DFT results

According to r2SCAN+U, Co3La4MnO12 (#2) has a shear modulus of 74.2 GPa, an elastic modulus of 193 GPa, a lateral contraction ratio ν of 0.30, a theoretical density of 6.94 g/cm3, a bulk modulus B of 161 GPa and a universal anisotropy index A^U of 0.08.